crystal, symmetry, case, theory, result
SbS, P-3m1, +0.5% biaxial strain in the (0001) plane, DFT (LDA), strain energy per atom 0.366 meV atom⁻¹; mean biaxial stress (tension positive) 0.498 GPa
Hg4Zn4SeSTe6, P1, "+3.6% biaxial strain in the (001) plane, other dimensions held", DFT (r2SCAN), strain energy per atom 24.16 meV atom⁻¹; mean biaxial stress (tension positive) 3.343 GPa
Ti5Al2C3, R-3m, "+2% biaxial strain in the (11-20) plane, other dimensions held", SevenNet-l3i5 (machine-learned potential), strain energy per atom 11.30 meV atom⁻¹; mean biaxial stress (tension positive) 6.532 GPa
LaYSn2Sb2O12, P31m, +2.25% biaxial strain in the (0001) plane, DFT (PBEsol), strain energy per atom 11.19 meV atom⁻¹; mean biaxial stress (tension positive) 5.841 GPa
MoRu2 intermetallic, C2/m, uniaxial strain ∥ [100]: +2%, PET-OMat-S (machine-learned potential), "strain energy per atom 5.501 meV atom⁻¹; σ (uniaxial, tension positive) 5.976 GPa"
HfSn2 intermetallic, Cmcm, sheared by +1.5% between the [001] and [010] axes, MACE-MPA-0 (machine-learned potential), strain energy per atom 0.892 meV atom⁻¹; shear stress 0.842 GPa
Pb7SSe5Te, R3m, "+3% strain along the [0001] axis, no transverse cell relaxation", GFN1-xTB (tight binding), "strain energy per atom 5.223 meV atom⁻¹; σ (uniaxial, tension positive) 2.000 GPa"
ruthenium bismuth oxide (Ru2BiO6), P-31m, "+3% biaxial strain in (0001), no Poisson relaxation", DFT (r2SCAN), strain energy per atom 26.12 meV atom⁻¹; mean biaxial stress (tension positive) 11.02 GPa
palladium, -, (111) in-plane biaxial strain of -0.75%, MEAM (force field), strain energy per atom 1.564 meV atom⁻¹; mean biaxial stress (tension positive) -2.330 GPa
Mn8Ge, I4/mmm, +1.6% biaxial strain in the (001) plane, PET-OMat-S (machine-learned potential), strain energy per atom 2.416 meV atom⁻¹; mean biaxial stress (tension positive) 1.846 GPa
As2Sc3Se, P-3m1, uniaxial strain ∥ [11-20]: +1.5%, PET-OMat-S (machine-learned potential), "strain energy per atom 1.575 meV atom⁻¹; σ (uniaxial, tension positive) 1.649 GPa"
strontium calcium copper arsenide (SrCaCu2As2), P-3m1, uniaxial strain ∥ [0001]: +0.75%, DFT (r2SCAN), "strain energy per atom 0.284 meV atom⁻¹; σ (uniaxial, tension positive) 0.594 GPa"